DFT results

At the r2SCAN, without spin-orbit coupling, over all directions level, HfTeO5 in Cc shows an electron effective mass m* of 0.63 m_e. According to r2SCAN+rVV10, monoclinic Na2SnSe3 (111) in Cc has a surface energy of 0.4 J m⁻². According to r2SCAN meta-GGA, monoclinic Pb3(PO4)2 in C2/c has a heat of formation of -2.1 eV per atom. As measured, it has a formation enthalpy of -620.3 kcal/mol (single crystal, 298 K). At the r2SCAN meta-GGA level, a single ruthenium impurity atom in orthorhombic Hf3CN2 in Immm shows an enthalpy of solution of Ru of 2.24 eV, an E_sol(Ru) at the solubility limit of 2.24 eV and a lattice volume change per dissolved ruthenium atom of 1.8 Å3. According to HSE06 hybrid DFT, Ba2W2N5 in P21/c has a theoretical energy gap of 0.0 eV. At the r2SCAN meta-GGA level, tetragonal TiBe4 (213) in I4/mmm shows a WF of 4.1 eV. According to r2SCAN meta-GGA, tetragonal Ta4NbSi3 in I4/mcm has a theoretical energy gap of 0.0 eV. According to r2SCAN meta-GGA, tetragonal TiTa2B2 in P4/mbm has a mean atomic volume of 12 Å3/atom. At the r2SCAN+rVV10 level, the (102) surface of Ba3InAs3 in Pnma shows a surface energy of 0.6 J m⁻². According to r2SCAN meta-GGA, orthorhombic Sc2S3 (102) in Fddd has a surface energy of 0.7 J m⁻². According to r2SCAN meta-GGA, tetragonal TaMoB in P4/mbm has a mean atomic volume of 13 Å3/atom. According to HSEsol, double perovskite Ba2CaTeO6 has a mean atomic volume of 14 Å3/atom. At the r2SCAN meta-GGA level, ScHfRu2 in Fm-3m shows a mean atomic volume of 16 Å3/atom. According to r2SCAN meta-GGA, monoclinic Ca2CrNbO6 (111) in P2_1/c has a surface energy of 1.5 J m⁻². At the r2SCAN+rVV10 level, Mo2SeS3 in P21/m shows a mean atomic volume of 19 Å3/atom. According to r2SCAN meta-GGA, monoclinic NaSr2IrO6 in P2_1/c has a max. atomic moment of 0.74 μ_B, a μ_0M_s of 0.00 T and an energy advantage of parallel spin alignment over the best alternative arrangement of -5 meV per magnetic atom.